With LAK on r²SCAN geometries, we obtain for a Ga atom (bonded to 4 O; 3.91 Å from the defect) (the lower in coupling of 2 such) at an O vacancy (charge 0; the missing O was bonded to 2 Ga and 1 Zn; nearest metals Ga at 1.6 Å, Ga at 1.6 Å, Zn at 2.0 Å, Zn at 3.8 Å and In at 3.8 Å) in amorphous-phase InGaZnO₄ (remark: such values missed their lab check; a learned potential made the glass) a ⁷¹Ga quadrupole coupling constant (C_Q) of -8.4 MHz.